Calculated properties

Q: What does r2SCAN shifted to the HSE06 gap give for CuNiFe2Cr8S16 in R3m?
A: The calculated absorption onset relative to the band gap is 0.16 eV, the direct absorption edge (α = 10 μm⁻¹) is 1.07 eV, the direct absorption coefficient at 589 nm is 41 per μm and the ideal PCE at 0.5 μm absorber thickness (direct transitions only) is 25.0 %.